Simulation summary

At the a hydrogen-like model (on r2SCAN+rVV10's band mass) level, the point defect H_{i} in monoclinic Cu2HgGeTe2Se2 (C2, monoclinic) (remark: a hydrogen-like estimate) shows a deepest defect level measured from the nearest band edge of 0.00 eV and a donor ionisation energy (E_C − E_D) of 0.00 eV. At the HSE06 hybrid DFT level, Ba2Be2O3Te (R32) shows a total magnetic moment per atom of 0.00 μ_B/atom. According to r2SCAN meta-GGA, cubic HfMn26Co27 (Pm-3m, cubic) has a formation energy per atom of -0.13 eV per atom. At the PET-MAD, on structures that it relaxed and DFT didn't level, tetragonal LaCuGeO(102) surface (P4/nmm, tetragonal) (remark: on (102), nearest to La and O) shows a MLIP energy of adjacent coadsorbed NH3 fragments (MLIP-relaxed structures) of -0.28 eV. At the r2SCAN meta-GGA level, hexagonal ScReC2 (P63/mmc, hexagonal) shows a bulk modulus K of 289 GPa. According to r2SCAN meta-GGA, monoclinic Be2GeSiN4(010) surface (Pc, monoclinic) has an ionization potential of 5.70 eV. At the r2SCAN meta-GGA level, hexagonal Zn3Ga (P63/mmc, hexagonal) shows a formation energy per atom of 0.07 eV per atom. At the r2SCAN meta-GGA level, rocksalt hafnium monocarbide (Fm-3m, cubic) shows a surface energy weighted by Wulff facet area fractions of 1.86 J/m^2, a fractional area of the dominant set of symmetry-equivalent faces on the Wulff polyhedron of 100 %, a flatness of the Wulff polyhedron of 1, an elongation of the equilibrium crystal shape of 1, a sphericity of the Wulff shape of 0.81 and an E_f of a 5 nm nanoparticle of -0.870 eV per atom. As measured, HfC (phase not stated) has a mean surface energy of 1.825 J/m² (1773 K, multiphase equilibrium).